First-principles data

HSE06 hybrid DFT predicts that a ScHfGe4(010) slab [Amm2] (5.7 Å film) (remark: doubtful: the cells may differ in a second way, such as a distortion that only some of them made, so their differences needn't come from the stated change) has an E_vac − E_F of 4.45 eV.

r2SCAN+rVV10 gives TaCo [Cmcm] an E_form of -0.08 eV per atom.

optB88-vdW gives a (100)-oriented slab of BaZn2Sb2 (about 13 Å thick (on the ordered crystal's own axes), with Cu for the outermost Zn) an E_vac − E_F of 3.91 eV.

HISS gives a clinopyroxene CaZnGe2O6(001) slab [C2/c] (10.5 Å film) a calculated min. direct gap of 5.410 eV.

DFT-LDA gives Sn2STe [Pmc21] (remark: doubtful: it includes the strain energy of another functional's geometry) an E_form of -0.30 eV per atom.

HSE06 hybrid DFT gives Zn6S2SeTe3 [Cm] a theoretical density of 5.132 g/cc, a mean NN distance of 2.463 Å, a lattice parameter a of 13.65 Å, a b-axis length of 4.132 Å, a unit-cell parameter c of 11.62 Å and a β angle of the conventional unit cell of 115.0 degrees.

r2SCAN meta-GGA predicts that a neutral Pd vacancy (site 2 of 3) in Ba2ScPd4Sb3 [P-4m2] (30-atom cell, from the pure elements) has an energy of formation of 0.98 eV.

MACE-MPA-0 (machine-learned potential) predicts that MgCdZnSe3 [P63mc] has an E_form of -0.86 eV per atom.

HSE06 hybrid DFT gives an YFePdSi2(100) slab [I-4m2] (9.9 Å film) (remark: doubtful) an E_vac − E_F of 4.23 eV.

PET-OMat-S (machine-learned potential) predicts that a neutral Ni antisite on the Co site (Ni_Co) in Fe5Co4Ni [P4/m] (30-atom cell, from the pure elements) has an energy of formation of 0.31 eV.

HSE06 hybrid DFT gives the (110) surface of TiCoAgAl [P4mm] (16.1 Å film) a DOS within ~0.2 eV of E_F of 0.480 states/eV per atom.

HSE06 hybrid DFT gives the (10-10) surface of La3AgAl3Ge2 [P-62m] (6.3 Å film) (remark: doubtful: it includes the strain energy of another functional's geometry) a surface energy γ of 0.96 J/m².